Calculated properties

bare Ru(0001), reaction [C4H7O]* + Ru(PhEt)(Et-chd) → [C4H7O]Ru(PhEt)* + Et-chd (Ru(PhEt)(Et-chd) = (1-ethyl-1,4-cyclohexadiene)(ethylbenzene)ruthenium) at a full inhibitor layer of butanal (bound by butanal → C4H7O* + ½ H2; 3.8 per nm²), less one molecule per cell,, 1.57 nm² cell
functional: rev-vdW-DF2//r²SCAN+rVV10
remark: not checked against measurements; a spectator ligand has slipped on or left its metal
reaction energy (from the separated reactants to the separated products): 0.06 eV

HCOOH* → HCOO* + H* on Mo(110) precovered with 2.7 CH2CHCH2/nm², supercell area of 1.12 nm²
functional: r²SCAN+rVV10//rev-vdW-DF2
remark: not checked against measurements
reaction energy (each species adsorbed separately): -1.65 eV

amorphous SiO2 surface bearing 1.4 free OH groups per square nanometer, etch step (*O)3Si(OH) + HF(g) → (*O)3SiF + H2O(g) (HF replacing OH), scission of the 1.62 Å bond at the Si with starting Si-O bonds of 1.62, 1.64, 1.64 and 1.66 Å, in-plane cell area 1.45 nm²
functional: rev-vdW-DF2//r²SCAN+rVV10
remark: not checked against measurements; one patch of a glass that a learned potential made; one site of one small amorphous model; other bonds change too; the surface is metastable, as it has a lower form
reaction energy (from the separated reactants to the separated products): -0.38 eV
reaction energy (from the separated reactants to the adsorbed products, before desorption): -0.70 eV
desorption energy of the gaseous product: 0.32 eV

surface reaction cyclo[CCH2CH2CHCH(O)CH2CH2CH](ads) → cyclo[CCCH2CH2CH(O)CHCH2CH2](ads) + H(ads) on Ir(211)
functional: RPBE//rev-vdW-DF2
remark: not checked against measurements
reaction energy (each species adsorbed separately): -0.41 eV

CCO(a) → C2(a) + O(a) on the Rh(111) surface with a preadsorbed oxygen density of 7.9 atoms/nm², supercell area of 1.01 nm²
functional: RPBE//rev-vdW-DF2
remark: not checked against measurements; the layer rearranges into a higher form than its reference, and a lower one may exist; the search may have missed a lower arrangement of the layer
reaction energy (each species adsorbed separately): 3.26 eV

the reaction W((CH3)3CN)2(N(CH3)2)2* → W((CH3)3CN)2(N(CH3)2)* + N(CH3)2* on W(110)
functional: RPBE//rev-vdW-DF2
remark: this method puts whole depositions too far uphill
reaction energy (each species adsorbed separately): -1.41 eV

splitting of chemisorbed SiF3I into adsorbed SiF2I and a fluorine adatom on Si-terminated C54-type TiSi2(111)
functional: rev-vdW-DF2
remark: not checked against measurements
reaction energy (each species adsorbed separately): -0.38 eV